Simulation summary

Ba4Sr3CaTe8 (space group R-3m) was studied in r²SCAN+rVV10 (remark: doubtful: it includes the strain energy of another functional's geometry), where its E_f equals -2.04 eV atom⁻¹. Within LDA, Zr5MnSb2 (space group I4/mcm) (remark: doubtful: it includes the strain energy of another functional's geometry) is found to have an E_f of -0.56 eV atom⁻¹.